DFT results

| Compound | Space group | Case | Method | Remark | Result |
|---|---|---|---|---|---|
| W2C (tungsten semicarbide) | P-31m | tin impurity atoms dissolved, rich limits set by the pure elements or spontaneous vacancies, ignoring other compounds | r2SCAN meta-GGA | this method missed its lab check; this route is in doubt | equilibrium activation energy Q for diffusion via W vacancies in the W-rich limit, measured from its lowest-energy site 3.71 eV; Q (V_W mechanism, equilibrium, C-rich, from the most stable site) 3.66 eV |
| WC | P-6m2 | dissolved Ca, rich limits set by the pure elements or spontaneous vacancies, ignoring other compounds | optB86b-vdW on r2SCAN geometries | the same calculation in r2SCAN missed its lab check; may not be converged with the cell's size; this route is in doubt | equilibrium activation energy Q for diffusion via W vacancies in the W-rich limit, measured from its lowest-energy site 9.45 eV; Q (V_W mechanism, equilibrium, C-rich, from the most stable site) 8.96 eV |
| WSi2 (tungsten disilicide) | I4/mmm | osmium impurity atoms dissolved, rich limits set by the pure elements or spontaneous vacancies, ignoring other compounds | r2SCAN meta-GGA | this method missed its lab check; may not be converged with the cell's size; this route is in doubt | equilibrium activation energy Q for diffusion via W vacancies in the W-rich limit, measured from its lowest-energy site 10.01 eV; Q (V_W mechanism, equilibrium, Si-rich, from the most stable site) 9.07 eV |